According to r²SCAN+rVV10, a single Pt adatom on bare monoclinic HfO2(-111) (remark: this method missed its lab check on metal adatoms; one such structure, met by chance) has an adsorption energy from the free atom, once it has entered or rearranged the surface of -3.946 eV.
According to HSE06, a near-interface Si dangling bond (three N neighbours) with an extra H, Si3N4 on polar-face GaN (5.1 Å into the amorphous Si3N4 from interface 2, the N face, (000-1), of GaN against Si3N4) (remark: one site in one model; a lower structure may be missing; not checked against measurements) has a binding energy (positive if bound) relative to a free H atom (Fermi level at mid-gap of GaN) of 4.00 eV and a binding energy (positive if bound) relative to a free H atom (Fermi level at the CBM of GaN) of 3.70 eV.
At the r2SCAN level, one impact of a neutral 50 eV Xe atom on Si(100)-(2×1), with one Cl on each dimer atom (incident along the normal, aimed at a point 0.1 Å from the highest Si atom, on a line that passes 0.75 Å from Cl 1.9 Å above the top and 0.10 Å from Si at the top, slab at 0 K) (remark: not checked against measurements; a longer run might end differently; not converged with the k-mesh; one trajectory, not a mean) shows a lasting energy change (of the relaxed slab and whatever left it, at rest, over the untouched slab and the free projectile) of 7.98 eV.
According to DD-PBE0 on HSE06 geometries, a N_C-Cl_C pair in 4H-SiC (4H polytype, charge -1, spin 1/2, on the hexagonal site of C and the hexagonal site of C, about C1 symmetry, nucleus: Si with 3 C at 1.83 to 1.84 Å and 1 Cl at 2.43 Å, with the most spin) (remark: the isotropic part lacks core polarization) has an isotropic ²⁹Si hyperfine coupling a of -91.5 MHz and an axial ²⁹Si hyperfine coupling b (A∥ = a + 2b) of -39.1 MHz.
At the rev-vdW-DF2//r²SCAN+rVV10 level, aniline adsorbed on fluorinated hexagonal La2O3(0001), with 15.0 F per nm² (coverage 0.83 per nm², intact) (remark: not checked against measurements; one of several forms of this termination; the surface is metastable, as it has a lower form) shows an adsorption energy (negative if bound) of -1.03 eV.
According to r²SCAN on rescaled RPBE geometries, Ar_i migration in Co (#225) (ferromagnetic) (remark: not checked against measurements; the small cell strains the interstitial, raising its energy; the small cell strains the saddle, raising its energy; this functional tends to overestimate metals' moments) has a migration barrier for diffusion in three dimensions (without zero-point energy) of 0.68 eV and a migration barrier for diffusion in three dimensions (with zero-point energy from RPBE) of 0.66 eV.
According to PBEsol on r²SCAN geometries, Sb diffusion by exchange with a vacancy in TiSi2 (#70) (on Si's site, paired with a vacancy of Si, axes a < b < c, rich limits set by the pure elements or spontaneous vacancies, ignoring other compounds) (remark: the same calculation in r2SCAN missed its lab check; diffusion in real samples may be far faster) has an activation energy of diffusion with equilibrium vacancies (Ti-rich) of 2.44 eV and an activation energy of diffusion with equilibrium vacancies (Si-rich) of 3.45 eV.
At the RPBE ΔSCF on r²SCAN+rVV10 geometries level, an N atom (bonded to N, and to Ta of the surface) of intact adsorbed N2 on clean, distorted cubic TaN(100) surface (coverage 0.65 per nm²) (remark: its lab check passed, but had no case like this; the thin slab distorts; the surface is metastable, as it has a lower form; the slab is probably too thin, so it may be 0.4 eV off) shows a core-level N 1s binding energy (from the Fermi level, calibrated to one measured line) of 397.94 eV and a core-level N 1s binding-energy shift (relative to the substrate's own line) of -0.51 eV.
At the HSE06 level, O vacancy with added N near the amorphous HfO2/amorphous In3GaZn2O8 interface (0.5 Å into the amorphous In3GaZn2O8 from interface 2) (remark: one site in one model; the glass itself may hold the carrier; includes a wider rearrangement of the stack; this method missed its lab check) shows a transition level above valence band of amorphous In3GaZn2O8 (+4/+1) of 1.39 eV.
At the r2SCAN level, an O atom (bonded to 4 Ga; 2.93 Å from the defect) at interstitial H (charge -1; as H on metal; nearest metals Ga at 1.5 Å, In at 2.2 Å, Ga at 2.7 Å, Ga at 3.1 Å and Ga at 3.2 Å) in a-In-Ga-O (cation ratio In:Ga = 1:5) (remark: such values missed their lab check; a learned potential made the glass; usually not the lowest form at this charge) shows a quadrupole coupling C_Q of ¹⁷O of -2.30 MHz and a field-gradient asymmetry η of 0.55.
At the r²SCAN+rVV10 in VASP level, a single Pt adatom on monolayer WS2 under 3% of biaxial tension (remark: this method missed its lab check on barriers) shows a hopping diffusion barrier in the easiest direction of 0.700 eV.
According to HSE06 + one-dimensional multiphonon theory, a H_i-F_O pair in low quartz (SiO2) (net spin 1 μB at charge -1 and 0 μB at charge -2) (remark: it has rearranged away from the named sites; one charge is never the lowest (negative U); the pair isn't bound at some charges; one vibration describes it poorly; the repulsion is overstated; such values missed their lab check badly, and real capture can be far faster) has a direct multiphonon capture cross-section at 300 K (electron capture at charge -1) of 3.4e-19 cm², a direct multiphonon capture cross-section at 150 K (electron capture at charge -1) of 1.1e-20 cm², a direct multiphonon capture cross-section at 450 K (electron capture at charge -1) of 1.7e-18 cm², a direct multiphonon capture coefficient at 300 K (electron capture at charge -1) of 5.7e-12 cm³/s and an activation energy of the capture cross-section near 300 K (electron capture at charge -1) of 0.11 eV.
At the r²SCAN+rVV10 level, the band of the up-and-down vibration of H bonded to three Ir (mixed with the in-plane vibration of H bonded to three Ir; 2 modes per cell) at the reacting site after the step SiH3* → SiH2* + H* (earlier: SiH4 dissociates at its bond to H) on adsorbate-free Ir(111) (1.0 nm² cell) (remark: such values missed their lab check in r2SCAN+rVV10; one H had left the Si atom beforehand, which the equation doesn't show; the product may have lower forms) shows a harmonic wavenumber of the band's lowest mode of 1339 cm-1 and a harmonic wavenumber of the band's highest mode of 1353 cm-1.
At the harmonic transition-state theory on RPBE//rev-vdW-DF2 level, the surface step C2H4* + O* → CH2CH* + OH* on the (100) face of rhodium shows a log10 of the forward rate constant in s⁻¹ (200 °C, per site at unit coverages) of 1.0, a log10 of the forward rate constant in s⁻¹ (300 °C, per site at unit coverages) of 2.9, a log10 of the forward rate constant in s⁻¹ (400 °C, per site at unit coverages) of 4.2 and a log10 of the backward rate constant in s⁻¹ (300 °C, per site at unit coverages) of 2.0.
At the r²SCAN ΔSCF on r²SCAN+rVV10 geometries level, a Cl atom (bonded to 3 W of the surface) of reacted HfCl4 (split into Cl3Hf (on O and W) and Cl (on W)) on W(110), with half a layer of O in threefold hollows (2×1) (coverage 0.88 per nm²) (remark: its lab check passed, but had no case like this; other products may be lower) shows a core-level Cl 2p3/2 binding energy (from the Fermi level, calibrated to one measured line) of 199.26 eV.
At the HSE06 level, a vanadium interstitial in zinc-blende SiGe (#216) (an ordered alloy, charge 0, spin 1/2, about C3v symmetry, nucleus: Si with 4 Ge at 2.40 Å, 8.21 Å from the atom with the most spin, mean of 6 alike) (remark: the ground state is unsure; the isotropic part lacks core polarization) shows a principal ²⁹Si hyperfine value (smallest in size) of 6.29 MHz, a principal ²⁹Si hyperfine value (middle in size) of 6.44 MHz and a principal ²⁹Si hyperfine value (largest in size) of 6.87 MHz.
According to r2SCAN, Pt_C in cubic diamond (C) (net spin 0 μB at charge 0 and 1 μB at charge -1, in a metastable form at charge -1) (remark: the spin is unsure; this method missed its lab check) has a transition level above valence band (0/-1) of 3.45 eV and a transition level below conduction band (0/-1) of 0.91 eV.
According to DLPNO-CCSD(T)/CBS//B3LYP-D4 plus ωB97M-V/SMD solvation, the aqueous reaction H3PO4 + Zr(OH)3(OSiF3) → SiF3(OP(O)(OH)2) + Zr(OH)4 (undissociated molecules at 1 mol/L in pure water, no explicit solvent) (remark: checked against only a few measurements) has a Gibbs energy of reaction at 25 °C of 50.3 kJ/mol.
At the r2SCAN level, a N_O-Al_Sn pair in rutile SnO2 (#136) (charge +4, C1 symmetry, local vibrational mode: the 6th highest of 6 found about its light atoms, in a phonon gap) (remark: its lab check passed, but had no case like this; the defect has a further local mode, which wasn't calculated) shows an isotope shift of the harmonic wavenumber (¹⁵N in place of ¹⁴N at the defect's N) of -2.3 cm-1.
According to r2SCAN, an O atom (bonded to 3 In; 3.40 Å from the defect) at an O vacancy (charge 0; the missing O was bonded to 4 In; nearest metals In at 1.7 Å, In at 2.0 Å, In at 2.5 Å, In at 2.9 Å and Zn at 3.7 Å) in amorphous InGaZnO_x (In/Ga/Zn molar ratio 10/1/1) (remark: not checked against measurements; a learned potential made the glass; with the core hole its sign may differ) has an initial-state O 1s binding-energy shift (relative to its element's mean in the defect-free film) of -0.23 eV and an initial-state O 1s binding-energy shift (relative to the same atom without the defect) of -0.06 eV.
At the r²SCAN+rVV10 on rev-vdW-DF2 geometries level, an ordered monolayer of the phosphonic acid C11H25O4P (R-PO(OH)2 → RPO3H* + ½ H2, R = 11-hydroxyundecyl) on bare Au(111) (4.58 molecules per nm², 1 per cell) (remark: not checked against measurements; without the herringbone reconstruction) shows a reaction energy per molecule (from the uncoated surface and the gas, negative if favourable) of -1.58 eV and a work function of the uncoated surface of 5.25 eV.
At the PBEsol on HSE06 geometries level, a Nb_Zr-La_Zr pair in monoclinic ZrO2 (#14) (charge -1, spin 1/2, about C1 symmetry, nucleus: La with 7 O at 2.27 to 2.45 Å, part of the defect, 3.37 Å from the atom with the most spin) (remark: hardly checked against measurements for such a metal; the isotropic part lacks core polarization) shows an isotropic ¹³⁹La hyperfine coupling a of 0.89 MHz and an axial ¹³⁹La hyperfine coupling b (A∥ = a + 2b) of 0.66 MHz.
At the r²SCAN+rVV10 with HSE06 band edges level, interstitial Pt in 1T-HfS2 (P-3m1) (in the growth that favours it most, with chemical potentials relative to the elements of -0.26 eV for Pt) (remark: a lower state may be missing; not converged with the cell's size; not checked against measurements) shows a formation energy with Fermi level at valence band top (charge +4) of -1.03 eV and a formation energy with Fermi level at valence band top (charge +3) of -0.79 eV.
At the r²SCAN+rVV10 level, the reaction Al-O + H2 → Al-H + H-O of one molecule with one Al-O bond in vitreous LaAlO3 (at one 1.78 Å bond picked as typical, with the attacked Al bonded to 4 O, and the leaving O to 2 Al and 1 La at angles of 114° and 122° to the bond) (remark: this method missed its lab check on reaction energies; a learned potential made the glass; other bonds change too; the search is unsure in glasses with a metal) shows a reaction energy (from the free gas and the empty glass, negative if favourable) of 1.64 eV.
At the r²SCAN+rVV10//rev-vdW-DF2 level, dissociation of adsorbed SiH3Cl into SiH2Cl* and H* on Si-terminated CoSi2(111) bearing 1.8 PF3 per nm² (1.12 nm² cell) (remark: the same calculation in rev-vdW-DF2 missed its lab check on clean surfaces' barriers; the saddle is mainly another motion than the bond's breaking; DFT didn't follow the whole path) shows an activation barrier from the adsorbed reactant of 0.46 eV and a reverse activation barrier from the separately adsorbed products of 1.68 eV.
At the HSE06 level, an O vacancy near the interface of SiO2 on Si3N4 (model 2) (5.4 Å into the amorphous SiO2 from interface 1, at a site bonded to 2 Si) (remark: one site in one model; its rebonding leaves an atom further out short of a bond; this method missed its lab check; includes rebonding) shows a mass-weighted displacement ΔQ between the charge states (+2/0) of 17.4 amu^½ Å.
According to r²SCAN+rVV10, the Zn_5 cluster on a 1T-SnS2 monolayer (remark: this method missed its lab check; reactions weren't searched for, so a lower one may exist) has an energy of a form that breaks surface bonds, relative to the lowest intact form of -0.36 eV.
At the r²SCAN+rVV10//rev-vdW-DF2 level, the reaction Ru(C6H6)* → Ru(cyclo[CCHCHCHCHCH])* + H* on Ru/Si-terminated CsCl-type RuSi(110) precovered with 14.4 Si per nm² (0.97 nm² cell) (remark: the same calculation in rev-vdW-DF2 missed its lab check on clean surfaces' barriers; the surface itself rearranges; the barrier may be too low, as DFT didn't follow the whole path) shows an activation barrier from the adsorbed reactant of 1.77 eV and a reverse activation barrier from the separately adsorbed products of 1.46 eV.
At the HSE06 on r²SCAN geometries level, an O atom (bonded to 2 Ga; 3.53 Å from the defect) at interstitial H (charge -1; as a hydroxyl; nearest metals Ga at 2.4 Å, In at 2.7 Å, Ga at 3.0 Å, Ga at 3.3 Å and Ga at 3.4 Å) in amorphous In-Ga-Zn oxide (In:Ga:Zn = 1:4:1) (remark: such values missed their lab check; a learned potential made the glass; metals trap two of the electrons, and in HSE06 such forms are almost never as stable as charge +1; includes a lasting rearrangement of the glass) shows a quadrupole coupling C_Q of ¹⁷O of -5.57 MHz.
According to PBE0-D3(BJ)//ωB97X-D3(BJ), the gas-phase dissociation PdCp2 → PdCp + Cp (remark: not checked against measurements; a ground state's spin is unsure; a structure keeps a stray imaginary mode) has a bond dissociation energy at 0 K of 2.49 eV.
According to r²SCAN+rVV10, the reaction SiH4 → SiH3* + H* (dissociative adsorption) on bare Pd(111) (1.05 nm² cell) (remark: r2SCAN+rVV10's magnetism here may be an artefact) has a zero-point correction to the reaction energy (from the separated reactants to the product) of -0.08 eV.
According to r2SCAN, an O atom (bonded to 2 In and 1 Zn; to 2 In and 2 Zn without the defect; 3.78 Å from the defect) at interstitial H (charge +1; as a hydroxyl; nearest metals Ga at 2.3 Å, Zn at 2.4 Å, Zn at 2.4 Å, Ga at 2.7 Å and Zn at 2.7 Å) in amorphous InGaZnO_x (In/Ga/Zn molar ratio 1/3/2) (remark: not checked against measurements; a learned potential made the glass; without the cell's charged background, about 0.2 eV higher per unit of positive charge; with the core hole its sign may differ) has an initial-state O 1s binding-energy shift (relative to its element's mean in the defect-free film) of -0.64 eV and an initial-state O 1s binding-energy shift (relative to the same atom without the defect) of -0.13 eV.